Computed values

At the G0W0 from r2SCAN (with r2SCAN's spin-orbit coupling added) level, rhombohedral InNaSe₂ (R3̄m) shows a computed excess of the least direct gap over the band gap by G0W0 with spin-orbit coupling of 0.21 eV.
According to G0W0 from r2SCAN (with r2SCAN's spin-orbit coupling added), BaS3 (P-421m) has a computed excess of the least direct gap over the band gap by G0W0 with spin-orbit coupling of 0.00 eV.
At the G0W0 from r2SCAN (with r2SCAN's spin-orbit coupling added) level, fergusonite yttrium niobate shows a computed excess of the least direct gap over the band gap by G0W0 with spin-orbit coupling of 0.16 eV.
At the G0W0 from r2SCAN (with r2SCAN's spin-orbit coupling added) level, tetragonal barium diselenide (BaSe₂) (I4/mcm) shows a computed excess of the least direct gap over the band gap by G0W0 with spin-orbit coupling of 0.58 eV.
At the G0W0 from r2SCAN (with r2SCAN's spin-orbit coupling added) level, tetragonal InNaTe₂ (I4/mcm) shows a computed excess of the least direct gap over the band gap by G0W0 with spin-orbit coupling of 0.27 eV.
According to G0W0 from r2SCAN (with r2SCAN's spin-orbit coupling added), BiSeBr (Pnma) has a computed excess of the least direct gap over the band gap by G0W0 with spin-orbit coupling of 0.05 eV.